DFT results

crystal	case	theory	result
the transition state in the aqueous cleavage of the Ge-Ge bond of GeH2(GeH3)-GeH3 (a cluster model of germanium) by HF	no further explicit waters, etchant at 1 mol/L, direct path with no adduct; at this point: Ge-F forms, Ge-Ge breaks and H transfer	B3LYP-D4/C-PCM	distance between the central Ge and the leaving Ge 2.813 Å; imaginary frequency magnitude 564 cm⁻¹; germanium–fluorine separation along the forming bond 2.769 Å; angle between the incoming and leaving groups at the reaction center 69 deg
second transition state in the aqueous cleavage of the Ge-Ge bond of Ge(SiH3)2(OH)-GeH3 (a cluster model of SiGe) by HF2⁻	3 further explicit waters, etchant at 1 mol/L, direct path with no adduct; at this point: H transfer	B3LYP-D4/C-PCM	distance between the central Ge and the leaving Ge 3.989 Å; imaginary frequency magnitude 986 cm⁻¹
the intermediate in the aqueous cleavage of the Ge-Ge bond of Ge(GeH3)3-GeH3 (a cluster model of germanium) by water (helped by H3PO4)	3 further explicit waters, etchant at 1 mol/L, direct path with no adduct; at this point: with the bond broken and a new group on the center	B3LYP-D4/C-PCM	distance between the central Ge and the leaving Ge 4.230 Å; length of the new Ge-O bond 1.947 Å; new bond–leaving group bond angle 46 deg
transition state in the aqueous oxidation of the Ge-Ge bond of Ge(GeH3)(SiH3)(OH)-GeH3 (a cluster model of SiGe) by peracetic acid	3 further explicit waters, etchant at 1 mol/L, one-step oxidation; at this point: 2 Ge-O bonds form, Ge-Ge breaks, O-O breaks and H transfer	B3LYP-D4/C-PCM	distance between the central Ge and the leaving Ge 2.549 Å; imaginary frequency magnitude 483 cm⁻¹; germanium–oxygen separation along the forming bond 2.129 Å; angle between the incoming and leaving groups at the reaction center 63 deg